DFT results

| Formula | Symmetry | System | Theory | Remark | Surface formation energy [J m⁻²] |
|---|---|---|---|---|---|
| (110)-oriented TiTaMoAl surface | #99 | 11.5 Å film | rev-vdW-DF2 | doubtful: it includes the strain energy of another functional's geometry | 2.41 |
| (100)-oriented Sc₄TiAs₅ surface | #87 | 8.4 Å film | GGA-PBEsol | - | 1.12 |
| (110)-oriented PtGeS surface | #29 | 8.3 Å film | PET-OMat-S+D3(BJ) (machine-learned potential) | - | 1.73 |
| Ti2Pd2In | P4/mbm | (100) surface, 14.7 Å film | PET-MAD-S 1.6 (machine-learned potential) | - | 1.79 |
| (111)-oriented L12 ytterbium trialuminide surface | - | 9.7 Å film | r2SCAN+D3(BJ)+SOC | doubtful: it includes the strain energy of another functional's geometry | 1.62 |
| MgAgSn | I4/mmm | (110) surface, 4.5 Å film | GGA-PBEsol | - | 0.70 |
| (110)-oriented AuCuSi surface | #216 | 10.1 Å film | r2SCAN+rVV10+SOC | - | 1.24 |
| manganese aluminum (MnAl) | #221 | (110)-oriented surface, 6.2 Å film | mBEEF | doubtful: it includes the strain energy of another functional's geometry | 1.45 |
| (110)-oriented Sc₄ZrAg₅ surface | #123 | 7.1 Å film | GGA-PBEsol | - | 1.33 |
| (10-10)-oriented MgLa₃Al₂ surface | #164 | 9.3 Å film | GGA-PBEsol | - | 1.00 |
| (010)-oriented Sr₂Ni₂Sn₂N surface | #12 | 6.2 Å film | GGA-PBEsol | - | 1.09 |
| calcium squarate (CaC₄O₄) | #141 | (110)-oriented surface, 7.3 Å film | rVV10 | doubtful: it includes the strain energy of another functional's geometry | 0.52 |
| (110)-oriented CaLaZn surface | #107 | 10.2 Å film | r2SCAN+SOC | doubtful: it includes the strain energy of another functional's geometry | 0.72 |
| (11-20)-oriented CaAg₂Ga surface | #166 | 11.3 Å film | HSE | doubtful: it includes the strain energy of another functional's geometry | 0.91 |
| (100)-oriented CuIn₅ surface | #140 | 3.5 Å film | r2SCAN+SOC | doubtful: it includes the strain energy of another functional's geometry | 0.56 |
| (100)-oriented PtCu₃ surface | #139 | 7.4 Å film | r2SCAN+SOC | - | 1.86 |
| Ti5Mo3 | P4/mmm | (110) surface, 4.5 Å film | HSE | doubtful: it includes the strain energy of another functional's geometry | 2.19 |
| Co4Cu | R-3m | (10-11) surface, 8.5 Å film | N12 | doubtful: it includes the strain energy of another functional's geometry | 2.60 |
| Ta5Nb4Ru | P4/mmm | (110) surface, 9.1 Å film | GGA-PBEsol | - | 2.55 |
| (11-20)-oriented U₂AsN₂ surface | #164 | 3.8 Å film | MACE-MPA-0 (machine-learned potential) | - | 1.16 |
| (010)-oriented KTlCu₂Cl₄ surface | #23 | 11.0 Å film | GGA-PBEsol | - | 0.16 |
| (11-20)-oriented InSnBr₃ surface | #161 | 11.9 Å film | GGA-PBEsol | doubtful: the cells may differ in a second way, such as a distortion that only some of them made, so their differences needn't come from the stated change | 0.10 |
| (110)-oriented Heusler VNi₂Al surface | - | 4.1 Å film | GGA-PBEsol | - | 2.09 |
| LiBaBi | P63/mmc | (11-20) surface, 12.4 Å film | revTPSS | doubtful: it includes the strain energy of another functional's geometry | 0.65 |